r2SCAN+rVV10 run on CsIn₂SbAs (Pmmn, no. 59) finished: atomic volume = 33.8 Å³ per atom
hybrid DFT (HSE06) run on Li₃InP₂ (lithium indium phosphide) (I-42d, no. 122) finished: atomic volume = 17.9 Å³ per atom
vdW-DF3-opt2 run on Cs₂LaS₂ (cesium lanthanum sulfide) (R-3m, no. 166) finished: atomic volume = 40.9 Å³ per atom
hybrid DFT (HSE06) run on SrTa₂N₄ (strontium tantalum nitride) (Pnma, no. 62) finished: atomic volume = 12.4 Å³ per atom
DFT (r2SCAN) run on NaLiSrMgF₆ (P2₁, no. 4) finished: atomic volume = 11.8 Å³ per atom
DFT-LDA run on Rb₂LiSi₄As₅Te₂ (Cmc2₁, no. 36) finished: atomic volume = 26.3 Å³ per atom
DFT (r2SCAN) run on Ba₄CoOs₂O₁₂ (barium cobalt osmium oxide) (R-3m, no. 166) finished: atomic volume = 13.6 Å³ per atom
DFT (r2SCAN) run on Mn₂TiO₆ (manganese titanium oxide) (P4₂/mnm, no. 136) finished: atomic volume = 9.6 Å³ per atom